Computed values

Within PBEsol on rescaled r²SCAN geometries, a free-standing 0.69 nm thick (112) film of Al3Ti (space group I4/mmm) (D022 structure, 3 atomic layers, 300 K, current along [11-1]) (remark: not checked against measurements; functionals differ widely on its moments) is found to have a ballistic conductance per unit width for a Fermi level shift of -0.2 eV of 3.86 G₀/nm, a ballistic conductance per unit width for a Fermi level shift of -0.1 eV of 4.03 G₀/nm, a ballistic conductance per unit width for a Fermi level shift of +0.1 eV of 4.63 G₀/nm and a ballistic conductance per unit width for a Fermi level shift of +0.2 eV of 4.56 G₀/nm.